FeCr2Se4 (C2/m) by DFT (r2SCAN) -> zz component of the Fe electric-field-gradient tensor in its principal axis system -14.3 ×10²¹ V/m², asymmetry parameter η of the Fe EFG tensor 0.16, zz component of the Cr electric-field-gradient tensor in its principal axis system -0.91 ×10²¹ V/m², asymmetry parameter η of the Cr EFG tensor 0.08, absolute value of the nuclear quadrupole coupling constant of chromium 3.31 MHz, highest pure quadrupole resonance frequency of chromium 1.66 MHz
Zn2As2O7 (C2/m) by DFT (r2SCAN) -> b-axis hole mass m_h,b 0.91 m_0, hole effective mass along a direction 15° from [101] 1.6 m_0, hole effective mass along a direction 4° from [10−1] 7.2 m_0
ScHfPSe (R3m) by DFT (r2SCAN) -> N_3d(E_F) of Sc in states/(eV·Sc atom) 0.32, N_5d(E_F) of Hf in states/(eV·Hf atom) 0.38, N_3p(E_F) of P in states/(eV·P atom) 0.022, N_4p(E_F) of Se in states/(eV·Se atom) 0.027
La2(HPO3)3·2H2O (P-1) by DFT (r2SCAN) -> elastic stiffness constant C45 2.4 GPa, elastic stiffness constant C46 3.3 GPa, elastic stiffness constant C56 -2.1 GPa
YbCuW2O8 (P2/c) by DFT (r2SCAN) -> n(Yb 5d) per atom summed over filled states 1.0, normalized first moment of the occupied Yb 5d projected density of states about E_F -5.53 eV, n(Yb 4f) per atom summed over filled states 13.3, normalized first moment of the occupied Yb 4f projected density of states about E_F -1.46 eV, n(Cu 3d) per atom summed over filled states 9.5, normalized first moment of the occupied Cu 3d projected density of states about E_F -1.32 eV
Tl3Pb4 (I4/mmm) by DFT (r2SCAN) -> n(Tl 6s) per atom summed over filled states 1.7, normalized first moment of the occupied Tl 6s projected density of states about E_F -5.76 eV, n(Tl 6p) per atom summed over filled states 1.4, normalized first moment of the occupied Tl 6p projected density of states about E_F -3.42 eV, n(Pb 6s) per atom summed over filled states 1.8, normalized first moment of the occupied Pb 6s projected density of states about E_F -8.19 eV
La2PdSi (P21/m) by DFT (r2SCAN) -> n(La 5d) per atom summed over filled states 2.0, normalized first moment of the occupied La 5d projected density of states about E_F -1.97 eV, n(La 4f) per atom summed over filled states 0.2, normalized first moment of the occupied La 4f projected density of states about E_F -1.61 eV, n(Pd 4d) per atom summed over filled states 9.2, normalized first moment of the occupied Pd 4d projected density of states about E_F -3.43 eV
La2MgPt2 (P4/mbm) by DFT (r2SCAN) -> reflectance at 450 nm 44 %, reflectance at 550 nm 40 %, reflectance at 633 nm 57 %, reflectance at 650 nm 58 %
C10H14N2O4 (P-1) by r²SCAN+rVV10 -> energy spacing of the two uppermost valence bands 0.05 eV
Y4Ru3Rh (Pmmm) by DFT (r2SCAN) -> electronic density of states at the Fermi level N(E_F) 0.56 per eV per atom
Sr3In2 (C2/c) by DFT (r2SCAN) -> N_4d(E_F) of Sr in states/(eV·Sr atom) 0.50, N_5s(E_F) of In in states/(eV·In atom) 0.023, N_5p(E_F) of In in states/(eV·In atom) 0.80
C13H11Br2NO3S2 (P-1) by r²SCAN+rVV10 -> m*_DOS (electrons) 9.6 m_0, N_c at 300 K 7.5e+20 cm^-3, energy distance from the lowest conduction band to the next 0.01 eV, effective mass (holes) 4.5 m_0, hole density-of-states effective mass 4.6 m_0, N_V (300 K) 2.5e+20 cm^-3
BaAu2SbAs (P21/m) by r²SCAN+rVV10 -> ω_p 3.75 eV, RMS Fermi velocity 6.19 ×10⁵ m/s, bulk resistivity × electron mean free path 23.1 ×10⁻¹⁶ Ω m², lowest plasma frequency ω_p 2.42 eV, maximum plasma energy ħω_p 4.30 eV, ρλ along the most favorable axis 18.0 ×10⁻¹⁶ Ω m²
NaMgInCl6 (P-31c) by r²SCAN+rVV10 shifted to the HSE06 gap -> photon energy at which the direct absorption coefficient reaches 1 μm⁻¹ 5.26 eV, calculated absorption onset energy minus bandgap 0.06 eV, photon energy at which the direct absorption coefficient reaches 10 μm⁻¹ 5.52 eV, optical absorption coefficient for vertical transitions at a wavelength of 589 nm 0.00 per μm, η_max of an ideal 0.5 μm thick solar cell (direct transitions only) 0.0 %
AlZr4N2S (P-6m2) by DFT (r2SCAN) -> G-modulus 96.3 GPa, elastic modulus (E) 241 GPa, Poisson coefficient 0.25, theoretical density 5.98 g/cm³, bulk modulus B 162 GPa, elastic anisotropy (universal index) 0.21
Th2Hg3Sn3 (Pmmm) by DFT (r2SCAN) -> L* value 84, CIE 1976 a* coordinate -2, color parameter b* 7, colour coordinate C* (CIELAB) 7
Sc4C2O (R-3m) by DFT (r2SCAN) -> unscreened Drude plasma energy 2.74 eV, minimum unscreened plasma energy over polarizations 0.87 eV, energy of the lowest-lying plasmon 7.31 eV, solar-weighted absorptance of an optically thick sample 63 %, luminous transmittance of a 10 nm thick film 46 %, width of the photon-energy range with hyperbolic dispersion 0.30 eV
CsSbS2 (P21/c) by r²SCAN+rVV10 -> Pugh ratio (K/G) 2.11, longitudinal sound velocity 2.86 km/s, transverse sound velocity 1.54 km/s, average speed of sound 1.72 km/s, Debye temperature (Θ_D) 161 K, minimum lattice thermal conductivity 0.33 W/mK
Sc2RhCu (Fm-3m) by DFT (r2SCAN) -> N_3d(E_F) of Sc in states/(eV·Sc atom) 0.63, N_4d(E_F) of Rh in states/(eV·Rh atom) 0.33, N_3d(E_F) of Cu in states/(eV·Cu atom) 0.12
La4N2Te3 (Pnma) by r²SCAN+rVV10 -> enthalpy of formation -1.93 eV per atom
Ti3CoAl2C (Fd-3m) by DFT (r2SCAN) -> calculated bandgap 0.00 eV
ErIr2Si2 (I4/mmm) by DFT (r2SCAN) -> ε′(633 nm) 2.5, imaginary part of the dielectric function at 633 nm 16
C16H28N2O5S (P1) by r²SCAN+rVV10 -> energy above hull (E_hull) 203 meV per atom, cohesive energy 4.39 eV per atom, theoretical density 1.36 g/cm³
TaNi4Cu (F-43m) by DFT (r2SCAN) -> G-modulus 108 GPa, elastic modulus (E) 281 GPa, Poisson coefficient 0.30, theoretical density 11.3 g/cm³, bulk modulus B 234 GPa, elastic anisotropy (universal index) 0.12
La2Cu(SeO3)4 (P21/c) by r²SCAN shifted to the HSE06 gap -> long-wavelength index of refraction 1.80, clamped-ion dielectric permittivity ε(∞) 3.25, refractive index n (λ = 589 nm) 1.83, birefringence Δn at long wavelengths 0.076, 589 nm birefringence 0.082, reciprocal dispersive power 45
Sc6NiAl2 (P-62m) by DFT (r2SCAN) -> mean Bader charge on scandium atoms 1.25 e, mean Bader charge on nickel atoms -2.95 e, mean Bader charge on aluminum atoms -2.27 e
Sr2Ca5Sn3N2 (Cmmm) by DFT (r2SCAN) -> shortest Ca–N bond length 2.44 Å, shortest Sr–N bond length 2.45 Å, d_NN(Sn–Sn) 3.18 Å, shortest Ca–Sn bond length 3.32 Å
Ti4GeAsN2 (P-6m2) by DFT (r2SCAN) -> L* value 79, CIE 1976 a* coordinate 1, color parameter b* 2, colour coordinate C* (CIELAB) 2
BaIrSn5 (P4/mmm) by DFT (r2SCAN) -> ρλ figure of merit along the worst transport axis 33.8 ×10⁻¹⁶ Ω m²
La2CoGeN (P21/m) by DFT (r2SCAN) -> volume dependence of the magnetic moment, ∂ln m/∂ln V 2.25, bulk modulus B 79.7 GPa
Fe2GeO5 (Cmcm) by r²SCAN+U -> Pugh ratio (K/G) 2.52, longitudinal sound velocity 7.78 km/s, transverse sound velocity 3.97 km/s, average speed of sound 4.44 km/s, Debye temperature (Θ_D) 594 K, minimum lattice thermal conductivity 1.8 W/mK
TbYGeBr2 (P3m1) by r²SCAN+rVV10 shifted to the HSE06 gap (remark: 4f levels left out) -> calculated absorption onset energy minus bandgap 0.46 eV, photon energy at which the direct absorption coefficient reaches 10 μm⁻¹ 0.97 eV, optical absorption coefficient for vertical transitions at a wavelength of 589 nm 33 per μm, η_max of an ideal 0.5 μm thick solar cell (direct transitions only) 9.1 %